[a mean-field microkinetic model on rev-vdW-DF2 (worse than guessing on published processes)] AB-type thermal ALD process for Mo on Mo(321) (A = Mo((CH3)3CN)2(N(CH3)2)2, B = HCOOH), doses: 10 Pa for 2 s then 100 Pa for 10 s, with 5 s purges (remark: this model missed its lab check; every site acts as a step edge in the model; the model has no sink for the precursor's carbon, so any that stays limits growth; saturation is unsure, as dense layers rebuild the surface; self-limited growth): net Mo deposition per ALD cycle at 400 °C = 0.90 atoms/nm²
[a mean-field microkinetic model on rev-vdW-DF2 (worse than guessing on published processes)] thermal AB-cycle ALD of Mo3Si (A = MoOCl4, B = SiH2I2) on Si-terminated Mo3Si(110), doses: 10 Pa for 2 s then 100 Pa for 10 s, with 5 s purges (remark: this model missed its lab check; some by-products' volatility is assumed; saturation is unsure, as dense layers rebuild the surface; no growth of Mo3Si, with solid SiO2 favoured; that may be false, as this functional puts deposition too far uphill; the amount may depend on the film's assumed reach; not yet steady): net Mo deposition per ALD cycle at 200 °C = 0.0053 atoms/nm², net Si deposition per ALD cycle at 200 °C = 0.011 atoms/nm²
[a mean-field microkinetic model on rev-vdW-DF2 (worse than guessing on published processes)] thermal ALD cycle Mo(PF3)6 → purge → SiH3Cl → purge for MoSi2 on Si-terminated MoSi2(112) of the tetragonal phase, doses: 10 Pa for 2 s then 100 Pa for 10 s, with 5 s purges (remark: this model missed its lab check; saturation is unsure, as dense layers rebuild the surface; no growth of MoSi2; that may be false, as this functional puts deposition too far uphill): net Mo deposition per ALD cycle at 400 °C = 0.00 atoms/nm², net Si deposition per ALD cycle at 400 °C = 0.00 atoms/nm²